First-principles data

- AlN, Hf substituting for Al complexed with Ga substituting for Al (Hf_Al–Ga_Al), charge 0, spin 1/2, about C1 symmetry, nucleus: Al with 4 N at 1.90 to 1.92 Å, 2.97 Å from the atom with the most spin: DD-PBE0 on HSE06 geometries e²qQ/h of ²⁷Al -1.79 MHz, atomic spin population (Voronoi partitioning) 0.126 electrons
- sapphire (Al2O3), Cu in an interstitial position complexed with C substituting for O (Cu_i–C_O), charge 0, spin 1/2, about C1 symmetry, nucleus: Al with 5 O at 1.84 to 2.12 Å, 1 C at 1.93 Å and 1 Cu at 2.21 Å, 2.21 Å from the atom with the most spin: DD-PBE0 on HSE06 geometries e²qQ/h of ²⁷Al -17.1 MHz, atomic spin population (Voronoi partitioning) 0.010 electrons